First-principles data

With HSE06, we obtain for an O vacancy near the interface of monoclinic-phase HfO2(001) on an amorphous SiO2 layer (5.9 Å into monoclinic HfO2 from interface 2, site bonded to 3 Hf) (remark: one site in one model; this method missed its lab check) an optical level for charge +2 to +1, above the valence-band maximum of monoclinic HfO2 of 5.08 eV, a relaxation energy after the vertical transition from charge +2 to +1 of 1.30 eV, an optical level for charge +1 to +2, above the valence-band maximum of monoclinic HfO2 of 2.42 eV, a relaxation energy after the vertical transition from charge +1 to +2 of 1.37 eV and a configuration coordinate displacement ΔQ for the +2/+1 transition of 4.0 amu^½ Å.
Calculations on F_O in amorphous In-Ga-Zn-O (In:Ga:Zn = 5:1:6) (replacing O that had bonds to Zn (1.99 and 2.12 Å) and In (2.05 and 2.31 Å), n-type limit (EF at CBM), ½F2 and ½O2 reservoirs) with r2SCAN (remark: a learned potential made the glass; not checked against measurements; one site in one model) yield a defect formation energy, q = +1 of -1.63 eV.
Calculations on S trapped at a vacancy of Ti in TiAl (P4/mmm) (S next to 4 Ti and 8 Al) with r2SCAN+rVV10 on rescaled r2SCAN geometries (remark: not checked against measurements; run without spin, though r2SCAN would give the crystal moments) yield an Eb of interstitial S to the vacancy (no ZPE, Eb > 0 for attraction) of 2.30 eV and a S–vacancy binding energy (relative to interstitial S, positive for attraction, with r2SCAN ZPE correction) of 2.34 eV.
With transition-state theory on optB88-vdW//r2SCAN+rVV10, we obtain for the reaction HfCl4 → HfCl3* + Cl* at a full inhibitor layer of acetic acid (bound by AcOH → C2H3O2* + ½ H2; 7.4 per nm²) on clean W(110) (A = 1.48 nm², P = 10 Pa) (remark: not checked against measurements; from a constrained structure, not a true saddle; the inhibitors move aside, over an unknown barrier; the top may be a constrained point on the way into the layer; with estimated vibrations) an activation energy of the reaction from the adsorbed state, from the local Arrhenius slope at 250 °C of 1.85 eV, a log10 of the rate constant from the adsorbed state in s⁻¹ at 250 °C of -4.7, a lg(k_rev/s⁻¹), T = 250 °C of 8.3 and a base-10 logarithm of the per-site forward rate in s⁻¹ at 250 °C, assuming no reverse reaction of -9.9.
Calculations on a single ruthenium adatom on Cu(111) whose surface layer is a quarter Co with transition-state theory on RPBE with PBEsol's prefactor (remark: not checked against measurements; the added element's arrangement is assumed) yield a hopping rate per path in the easiest direction at 25 °C of 0.0099 s⁻¹, a hopping rate per path in the easiest direction at 100 °C of 7.0 s⁻¹, a hopping rate per path in the easiest direction at 250 °C of 12000 s⁻¹ and a hopping rate per path in the easiest direction at 400 °C of 770000 s⁻¹.
With dielectric-dependent range-separated hybrid r2SCAN, we obtain for N-site O substitutional in a freestanding hexagonal BN sheet (remark: the conduction band edge is a weakly bound state; such values missed their lab check) a (0/1+) thermodynamic transition level below the conduction band edge of 2.55 eV.
Calculations on the surface reaction Al(N(CH3)2)2(acac)(ads) → Al(N(CH3)2)2(ads) + acac(ads) on Al/Sc-terminated Al3Sc(111) (acac: acetylacetonate) with RPBE//rev-vdW-DF2 (remark: this method puts whole depositions too far uphill) yield a ΔE_rxn (species adsorbed separately) of -0.65 eV.
With detailed balance with unit sticking on RPBE//rev-vdW-DF2, we obtain for single-atom Zn adsorbate on the Ni(111) facet (remark: the same calculation in rev-vdW-DF2 missed its lab check on binding energies) a lg(k_des/s⁻¹) at T = 200 °C of 2.9, a lg(k_des/s⁻¹) at T = 300 °C of 4.8 and a lg(k_des/s⁻¹) at T = 400 °C of 6.1.
With ωB97M-V/C-PCM//B3LYP-D4, we obtain for Ga–P hydrolysis (cluster: Ga(OH)2(H2O)-PH2, model for: GaP, reagent and solvent: water) (microsolvated by 3 additional waters, hydrolysis in pure water) (remark: this method missed its lab check; the change with temperature is unreliable; the metal has fewer neighbors than in many solids, so may react far more easily than its film; the metal may hold too few waters; ωB97M-V's barriers on metals are below measured ones) a log₁₀(k_TST/s⁻¹) per bond (pure H₂O, 80 °C) of 1.7 and a log₁₀(k_TST/s⁻¹) per bond (pure H₂O, 160 °C) of 2.8.
With RPBE//r2SCAN+rVV10, we obtain for the reaction O-SiH(NMe2)2* + O3 → O-Si(NMe2)2(OOOH)* (oxidant's insertion; following O-H* + SiH(NMe2)3 → O-SiH(NMe2)2* + HNMe2; the grafted Si is bonded to one O of the surface) on hydroxylated α-cristobalite SiO2(101) with 4.9 single silanols per nm² (surface cell area 1.63 nm²) (remark: not checked against measurements; one determinant describes ozone poorly) an activation barrier from the adsorbed state of 0.21 eV, a ΔE‡ measured from the infinitely separated reactants of 0.16 eV and an activation energy of the reverse reaction of 2.72 eV.
With ωB97X-D3(BJ), we obtain for gaseous SiBrI⁺ (doublet, cation of: bromoiodosilylene) an ω_harm (mode 1 of 3, numbered by increasing wavenumber) of 106 1/cm, an ω_harm (mode 2 of 3, numbered by increasing wavenumber) of 367 1/cm and an ω_harm (mode 3 of 3, numbered by increasing wavenumber) of 556 1/cm.
Calculations on an O atom (bonded to 1 In, 2 Ga and 1 Zn at 1.90 to 2.18 Å) in a-InGaZnO4 (cooling rate 3 K/ps) (no defects, quench #1) with LAK on r2SCAN geometries (remark: such values missed their lab check; a learned potential made the glass) yield a ¹⁷O quadrupolar coupling constant C_Q of -2.40 MHz.
Calculations on the reaction OH* + AcOH → OAc* + H2O (AcOH = acetic acid) on H/O/TiN(111) with a full O layer on the next-layer N sites and an H:O ratio of 1:3, H sitting on O (0.93 nm² surface unit cell) with r2SCAN+rVV10 (remark: the saddle may be that of another motion) yield a Bader charge on the reacting H atom in the transition state of 0.65 e.
With PBE0-D3(BJ)/SMD//B3LYP-D4, we obtain for aqueous-phase scission of the silicon–oxygen bond in Si(OH)2F-OSiH3 (a molecular model for SiO2) by H2O2 (whose oxygen–oxygen bond stays intact) (3 additional explicit H₂O, etchant at 1 mol L⁻¹, associative reaction path) (remark: this method missed its lab check) a relative Gibbs energy of the pre-reactive complex (25 °C, separated reactants as zero) of 11.6 kJ/mol, a relative free energy ΔG of the adduct IM1 at 25 °C (separated reactants taken as zero) of 55.6 kJ/mol, a relative Gibbs energy of TS2 (hydrogen transfer, 25 °C, separated reactants as zero) of 75.2 kJ/mol, a free energy of intermediate 2 (an adduct) with respect to the isolated reactants at 25 °C of 73.2 kJ/mol, a Gibbs free energy of TS3 (Si-O bond cleavage) relative to the separated reactants at 25 °C of 78.8 kJ/mol and a free energy of the product complex with respect to the isolated reactants at 25 °C of 42.2 kJ/mol.
With r2SCAN, we obtain for an H atom (of a hydroxyl; nearest O at 0.965 and 2.66 Å; its O has Zn at 2.04 Å (which has 4 O), In at 2.20 Å (6 O), Zn at 2.25 Å (4 O)) at interstitial H (charge +1; as a hydroxyl; nearest metals Zn at 2.6 Å, In at 2.7 Å, Zn at 2.8 Å, In at 2.9 Å and In at 3.2 Å) in amorphous oxide of In and Zn in the atomic ratio 5:1 (remark: such values missed their lab check, which had only other elements; a learned potential made the glass) a ²H quadrupole coupling constant C_Q of 0.308 MHz and an asymmetry parameter of the nuclear quadrupole interaction of 0.04.
Calculations on Hf on Be's site in wurtzite BeO (P63mc) (in the growth that favours it most, with chemical potentials relative to the elements of -0.06 eV for Hf and -0.28 eV for Be) with r2SCAN with HSE06 band edges (remark: not converged with the cell's size; an unsure finite-size correction; not checked against measurements) yield a formation energy at the VBM for charge state +2 of -4.76 eV, a formation energy at the VBM for charge state -3 of 32.87 eV, a formation energy at the VBM for charge state -4 of 41.60 eV and a ΔHf (EF = E_VBM + Eg/2) of 4.80 eV.
Calculations on the reaction Si-O + NH3 → Si-NH2 + H-O of one molecule with one Si-O bond in OSG (SiCOH) with a Si-CH2-Si to Si-O-Si ratio of 1:3 (Si32C16O48H32 cell) (product of attack on a representative 1.62 Å Si–O bond, attacked Si initially coordinated by 4 O, leaving O by 2 Si at 144° to that bond) with r2SCAN+rVV10 (remark: the glass is a bond-switching model) yield a partial charge of the attacked silicon from Bader analysis of 3.24 e, an atoms-in-molecules (AIM) net charge of the leaving oxygen of -1.51 e, an AIM charge on the nitrogen atom from the reactant molecule of -1.60 e and a q_Bader(transferred H) of 0.68 e.
With r2SCAN+rVV10, we obtain for fluorinated monoclinic HfO2(001) with 7.6 bridging fluorine atoms per nm², after adsorbing 3.8 HF molecules per nm² (surface unit cell of 1.05 nm²) (remark: the starting surface has a lower form) a highest occupied energy level of the slab with respect to vacuum of -8.28 eV and a vacuum-aligned CBM energy of the slab of -3.57 eV.
As measured, LiAg (Pm-3m) has a = 3.169 Å (CsCl type (B2), at 49.88 at.% Li, X-ray diffraction). With r2SCAN, we obtain for CsCl-type LiAg an a of 3.1441 Å.
With harmonic transition-state theory on RPBE//rev-vdW-DF2, we obtain for scission of surface-bound Rh(C2H4)(PF3)2 into surface-bound Rh(PF3)2 and C2H4 on the Al/Rh termination of RhAl(110) (remark: no saddle was found on the path) a log10 kf(200 °C) in s⁻¹ of 13.0, a log10 kf(300 °C) in s⁻¹ of 13.1, a log10 kf(400 °C) in s⁻¹ of 13.1 and a log10 of the reverse rate constant in s⁻¹ at 300 °C, per site at unit coverages of 7.2.
Calculations on (001)-oriented polar orthorhombic Hf0.5Zr0.5O2 (space group Pca2_1) between short-circuited (110)-oriented tungsten electrodes (8 cation planes thick, ordered alloy, bcc W strained to fit the film, abrupt single-domain model, polarization counted from cubic fluorite, with 1/2 O removed for each outermost cation at its top interface, polarized away from the top interface) with PBEsol on r2SCAN+rVV10 geometries (remark: not checked against measurements) yield an out-of-plane electric field in the film (negative when opposite to the polarization) of 1.4 MV/cm.
With ωB97M-V//ωB97X-D3(BJ), we obtain for the unimolecular decomposition of CHF2CHF2 to 2 CHF2 in the gas phase (parent molecule: 1,1,2,2-tetrafluoroethane) (remark: not checked against measurements) a BDE at 0 K of 4.03 eV.
Calculations on an O atom (bonded to 3 Ga; 3.69 Å from the defect) at an O vacancy (charge 0; the missing O was bonded to 3 Ga; nearest metals Ga at 1.6 Å, Ga at 1.6 Å, Ga at 3.0 Å, Ga at 3.1 Å and Ga at 3.8 Å) in Ga2O3 in the amorphous state with r2SCAN (remark: not checked against measurements; a learned potential made the glass; with the core hole its sign may differ) yield an initial-state contribution to the O 1s binding energy shift from the average over O atoms in the defect-free film of -0.29 eV and an initial-state oxygen 1s core-electron binding energy minus that of the same atom without the defect of -0.09 eV.
With PBE0-D3(BJ), we obtain for gaseous [Ba(NMe2)2]2 a μ of 7.21 D, an ε_HOMO of -4.04 eV, a calculated HOMO-LUMO energy gap of 3.04 eV, a zero-point energy (ZPE) of 834.7 kJ/mol, an entropy at 298 K and standard pressure of 695 J/(mol K) and a calculated harmonic wavenumber of the strongest IR absorption band of 2914 1/cm.